Simulation summary

When adsorbed BH2OH on Ru(0001) is calculated with detailed balance with unit sticking on optB88-vdW//rev-vdW-DF2 (remark: the same calculation in rev-vdW-DF2 missed its lab check on binding energies), the log10 of the thermal desorption rate constant k_des in s⁻¹ at 200 °C is -3.2, the log10 of the thermal desorption rate constant k_des in s⁻¹ at 300 °C is 0.4 and the log10 of the thermal desorption rate constant k_des in s⁻¹ at 400 °C is 2.8.
We ran detailed balance with unit sticking on optB88-vdW//rev-vdW-DF2 on Ni(CO)4 adsorbed on Ni/Si-terminated NiSi(010) (axes b < a < c) (remark: the same calculation in rev-vdW-DF2 missed its lab check on binding energies) and found that its log10 of the thermal desorption rate constant k_des in s⁻¹ at 200 °C is 3.0, its log10 of the thermal desorption rate constant k_des in s⁻¹ at 300 °C is 5.7 and its log10 of the thermal desorption rate constant k_des in s⁻¹ at 400 °C is 7.5.
We ran detailed balance with unit sticking on optB88-vdW//rev-vdW-DF2 on adsorbed WOBr on W(110) (remark: the same calculation in rev-vdW-DF2 missed its lab check on binding energies) and found that its log10 of the thermal desorption rate constant k_des in s⁻¹ at 200 °C is -51.0, its log10 of the thermal desorption rate constant k_des in s⁻¹ at 300 °C is -38.9 and its log10 of the thermal desorption rate constant k_des in s⁻¹ at 400 °C is -30.4.
We ran detailed balance with unit sticking on RPBE//rev-vdW-DF2 on O2 adsorbed on Si-terminated hexagonal MoSi2(10-11) (remark: the same calculation in rev-vdW-DF2 missed its lab check on binding energies) and found that its log10 of the thermal desorption rate constant k_des in s⁻¹ at 200 °C is -6.6, its log10 of the thermal desorption rate constant k_des in s⁻¹ at 300 °C is -2.6 and its log10 of the thermal desorption rate constant k_des in s⁻¹ at 400 °C is 0.1.
When atomic I adsorbed on Si-terminated ZrSi2(021) (axes c < a < b) is calculated with detailed balance with unit sticking on r²SCAN+rVV10//rev-vdW-DF2 (remark: the same calculation in rev-vdW-DF2 missed its lab check on binding energies), the log10 of the thermal desorption rate constant k_des in s⁻¹ at 200 °C is -18.6, the log10 of the thermal desorption rate constant k_des in s⁻¹ at 300 °C is -12.9 and the log10 of the thermal desorption rate constant k_des in s⁻¹ at 400 °C is -8.9.
When TiCpCl3 adsorbed on Si-terminated TiSi(210) (axes b < c < a) is calculated with detailed balance with unit sticking on rev-vdW-DF2 (remark: this method missed its lab check on binding energies), the log10 of the thermal desorption rate constant k_des in s⁻¹ at 200 °C is -3.1, the log10 of the thermal desorption rate constant k_des in s⁻¹ at 300 °C is 0.6 and the log10 of the thermal desorption rate constant k_des in s⁻¹ at 400 °C is 3.1.
When SiFI3 on the Si-terminated (111) surface of CoSi2 is calculated with detailed balance with unit sticking on optB88-vdW//rev-vdW-DF2 (remark: the same calculation in rev-vdW-DF2 missed its lab check on binding energies), the log10 of the thermal desorption rate constant k_des in s⁻¹ at 200 °C is 9.6, the log10 of the thermal desorption rate constant k_des in s⁻¹ at 300 °C is 10.9 and the log10 of the thermal desorption rate constant k_des in s⁻¹ at 400 °C is 11.7.
When fluorine adatom at the silicon-terminated (112) face of tetragonal WSi2 is calculated with detailed balance with unit sticking on rev-vdW-DF2 (remark: this method missed its lab check on binding energies), the log10 of the thermal desorption rate constant k_des in s⁻¹ at 200 °C is -45.1, the log10 of the thermal desorption rate constant k_des in s⁻¹ at 300 °C is -34.7 and the log10 of the thermal desorption rate constant k_des in s⁻¹ at 400 °C is -27.4.